At the PBE0-D3(BJ)//ωB97X-D3(BJ) level, gas-phase ion-pair production with cation rearrangement (e⁻ + CrI3 → CrI2⁺ + I⁻ + e⁻) (remark: not checked against measurements) shows a 0 K thermochemical limit for the reaction of 7.48 eV. At the ωB97M-V//ωB97X-D3(BJ) level, the gas-phase dissociative ionization e⁻ + AlMe(NiPr2) → AlMe⁺ + NiPr2 + 2 e⁻ (remark: not checked against measurements) shows a 0 K thermochemical limit for the reaction of 9.88 eV. According to ωB97M-V//ωB97X-D3(BJ), the electron-attachment-induced cleavage of vapor-phase RuH2(CO)3 into neutral RuH(CO)3 and the atomic hydrogen anion (remark: not checked against measurements) has a 0 K thermochemical limit for the reaction of 2.11 eV. At the ωB97M-V//ωB97X-D3(BJ) level, the gas-phase ion-pair formation e⁻ + SiMe2I → SiMeI⁺ + CH3⁻ + e⁻ (remark: not checked against measurements) shows a 0 K thermochemical limit for the reaction of 10.57 eV. At the r2SCAN-D4//ωB97X-D3(BJ) level, the gas-phase dissociative electron attachment e⁻ + Si(SiH3)F2 → Si(SiH3)F⁻ + F (remark: not checked against measurements) shows a 0 K thermochemical limit for the reaction of 4.12 eV. At the r2SCAN-D4//ωB97X-D3(BJ) level, the gas-phase dissociative ionization e⁻ + Sn(tBu)(NMe2)2 → Sn(NMe2)2⁺ + tBu + 2 e⁻ (remark: not checked against measurements) shows a 0 K thermochemical limit for the reaction of 7.37 eV. At the B2GP-PLYP-D3(BJ)//ωB97X-D3(BJ) level, the gas-phase dissociative ionization e⁻ + PHEt → PH + C2H5⁺ + 2 e⁻ (remark: not checked against measurements) shows a 0 K thermochemical limit for the reaction of 10.77 eV. According to ωB97M-V//ωB97X-D3(BJ), the gas-phase dissociative ionization e⁻ + InCl2(OEt) → InCl(OEt)⁺ + Cl + 2 e⁻ (remark: not checked against measurements) has a 0 K thermochemical limit for the reaction of 11.28 eV. According to PBE0-D3(BJ)//ωB97X-D3(BJ), the gas-phase dissociative ionization e⁻ + PtCl2(CO) → PtCl2 + CO⁺ + 2 e⁻ (remark: not checked against measurements) has a 0 K thermochemical limit for the reaction of 15.72 eV. According to ωB97M-V//ωB97X-D3(BJ), the reaction WF3Cl(g) + e⁻ → WF3⁻(g) + Cl(g) (remark: not checked against measurements; a ground state's spin is unsure) has a 0 K thermochemical limit for the reaction of 2.64 eV. At the CCSD(T)//ωB97X-D3(BJ) level, the gas-phase ion-pair formation e⁻ + SbMe2(SMe) → SbMe2⁺ + SMe⁻ + e⁻ (remark: not checked against measurements) shows a 0 K thermochemical limit for the reaction of 8.23 eV. At the PBE0-D3(BJ)//ωB97X-D3(BJ) level, the gas-phase dissociative ionization e⁻ + CoOBr2 → CoBr2 + O⁺ + 2 e⁻ (remark: not checked against measurements) shows a 0 K thermochemical limit for the reaction of 15.59 eV. According to ωB97M-V//ωB97X-D3(BJ), the ionizing collision of an electron with a free BiBr3 molecule producing BiBr2 + Br⁺ + 2e (remark: not checked against measurements) has a 0 K thermochemical limit for the reaction of 14.14 eV. According to ωB97M-V//ωB97X-D3(BJ), the gas-phase dissociative electron attachment e⁻ + GaF(OH)2 → Ga(OH)2⁻ + F (remark: not checked against measurements) has a 0 K thermochemical limit for the reaction of 3.21 eV. According to PBE0-D3(BJ)//ωB97X-D3(BJ), the gas-phase dissociative electron attachment e⁻ + MeCHO → HCO + CH3⁻ (parent molecule: acetaldehyde) (remark: not checked against measurements) has a 0 K thermochemical limit for the reaction of 3.63 eV. At the B2GP-PLYP-D3(BJ)//ωB97X-D3(BJ) level, the process e⁻ + RhCl(PF3)2 → RhCl(PF3)⁻ + PF3 (DEA, gas phase) (remark: not checked against measurements) shows a 0 K thermochemical limit for the reaction of -0.99 eV. At the B2GP-PLYP-D3(BJ)//ωB97X-D3(BJ) level, the gas-phase dissociative ionization e⁻ + nPrCHO → nPr + HCO⁺ + 2 e⁻ (parent molecule: butanal) (remark: this method's mean absolute error is over its lab check's limit) shows a 0 K thermochemical limit for the reaction of 11.61 eV. According to r2SCAN-D4//ωB97X-D3(BJ), the gas-phase dissociative ionization e⁻ + OMCTS → C8H23O4Si4 (SMILES [CH2][Si]1(C)O[Si](C)(C)O[Si](C)(C)O[Si](C)(C)O1) + H⁺ + 2 e⁻ (parent molecule: octamethylcyclotetrasiloxane) (remark: not checked against measurements) has a 0 K thermochemical limit for the reaction of 17.74 eV. At the CCSD(T)//ωB97X-D3(BJ) level, the ionizing collision of an electron with a free SCl3 molecule producing SCl2 + Cl⁺ + 2e (remark: not checked against measurements) shows a 0 K thermochemical limit for the reaction of 13.51 eV. According to CCSD(T)//ωB97X-D3(BJ), the electron-attachment-induced cleavage of vapor-phase AgCl(CO) into neutral Ag(CO) and the atomic chlorine anion (remark: not checked against measurements) has a 0 K thermochemical limit for the reaction of 0.70 eV. At the r2SCAN-D4//ωB97X-D3(BJ) level, the gas-phase dissociative ionization e⁻ + Ga(dmae) → Ga + dmae⁺ (rearranged) + 2 e⁻ (dmae: 2-dimethylaminoethoxo) (remark: not checked against measurements) shows a 0 K thermochemical limit for the reaction of 9.39 eV. According to r2SCAN-D4//ωB97X-D3(BJ), the gas-phase dissociative ionization e⁻ + Se(OH)(OEt) → Se(OH) + OEt⁺ (rearranged) + 2 e⁻ (remark: not checked against measurements) has a 0 K thermochemical limit for the reaction of 8.69 eV. At the r2SCAN-D4//ωB97X-D3(BJ) level, the O2CH⁻ + In(O2CH) fragmentation channel in DEA to gaseous In(O2CH)2 (remark: not checked against measurements) shows a 0 K thermochemical limit for the reaction of -1.06 eV. According to CCSD(T)//ωB97X-D3(BJ), the electron-induced fragmentation of gas-phase LiBr into Br⁺, a neutral lithium atom and 2 outgoing electrons (remark: not checked against measurements) has a 0 K thermochemical limit for the reaction of 15.87 eV. According to B2GP-PLYP-D3(BJ)//ωB97X-D3(BJ), the gas-phase dissociative electron attachment e⁻ + Ni(EtCp)(OH) → Ni(OH) + EtCp⁻ (remark: not checked against measurements; spin-contaminated; an electronic state is unsure) has a 0 K thermochemical limit for the reaction of 2.07 eV. According to B2GP-PLYP-D3(BJ)//ωB97X-D3(BJ), the gas-phase dissociative ionization e⁻ + SeMe(NCO) → SeMe + NCO⁺ + 2 e⁻ (remark: not checked against measurements) has a 0 K thermochemical limit for the reaction of 14.39 eV. At the B2GP-PLYP-D3(BJ)//ωB97X-D3(BJ) level, the gas-phase ion-pair formation e⁻ + SnF4(py) → SnF3(py)⁺ + F⁻ + e⁻ (py: pyridine) (remark: not checked against measurements) shows a 0 K thermochemical limit for the reaction of 8.41 eV. At the CCSD(T)//ωB97X-D3(BJ) level, the gas-phase dissociative electron attachment e⁻ + GaH(OMe)2 → GaH(OMe) + OCH3⁻ (remark: not checked against measurements) shows a 0 K thermochemical limit for the reaction of 2.46 eV. According to ωB97M-V//ωB97X-D3(BJ), the gas-phase dissociative electron attachment e⁻ + n-C6H14 → CH3CH2CH2CH2CH2 + CH3⁻ (parent molecule: hexane) (remark: not checked against measurements) has a 0 K thermochemical limit for the reaction of 3.75 eV. According to r2SCAN-D4//ωB97X-D3(BJ), the gas-phase dissociative electron attachment e⁻ + WCp(CO) → W(CO) + Cp⁻ (remark: not checked against measurements; a ground state's spin is unsure) has a 0 K thermochemical limit for the reaction of 2.72 eV. According to r2SCAN-D4//ωB97X-D3(BJ), dissociative ionization of gaseous MoH(CO) by electron impact to give MoH + CO⁺ + 2 e⁻ (remark: not checked against measurements) has a 0 K thermochemical limit for the reaction of 14.87 eV. At the B2GP-PLYP-D3(BJ)//ωB97X-D3(BJ) level, the gas-phase dissociative electron attachment e⁻ + LaMeCl2 → LaCl2⁻ + CH3 (remark: not checked against measurements) shows a 0 K thermochemical limit for the reaction of 1.39 eV.